Ru₂Co₃AgAl₆ (P-3m1), Cd_Al center (next to 3 Ag, 6 Al, 4 Co and 1 Ru), 16.7% Cd
functional: PBEsol
near-Fermi-level density of states (DOS, window half-width ≈ 0.4 eV): 0.617 states/eV per atom
spin polarization near the Fermi level: -13.82 %
net spin magnetization integrated over the cell: 0.752 Bohr magnetons
maximum local spin moment: 0.631 Bohr magnetons

Ga3Al2As4Sb (Cm)
functional: HSE06
calculated largest energy gap near the Fermi level: 0.461 eV
calculated occupied-unoccupied gap: 0.461 eV

Ir₃RhAs₄I₄, nanosheet
functional: PBEsol
remark: doubtful: the cell and its end members may not have kept one structure
E_mix (reference: RhAsI and IrAsI sheets of the same type): -7.894 meV/atom

A15 Nb₃Ga
functional: RPBE
remark: doubtful: it includes the strain energy of another functional's geometry
formation energy: -0.16 eV/atom

dyscrasite (Ag₃Sb) (Pmm2), Cd_Ag center (site 3 of 3), 1 in 24
functional: PBEsol
near-Fermi-level density of states (DOS, window half-width ≈ 0.4 eV): 0.275 states/eV per atom

AgBiS₂ (silver bismuth sulfide) (R-3m), (11-20) facet, 4.0 Å film
functional: MACE-MPA-0+D3(BJ) (machine-learned potential)
specific surface energy: 0.52 J/m^2

Ge₅Si (I-4m2), (100) facet, 8.1 Å film, hydrogen-capped
functional: PBE
film thickness t between the outermost non-hydrogen atom centers: 5.996 Å
minimum interatomic distance excluding H atoms: 2.415 Å

orthorhombic tridymite (silica) (C222₁)
functional: PBE
calculated electronic band gap: 5.53 eV
measured: SiO2 (quartz, P3121): band gap = 9.0 eV (approximate)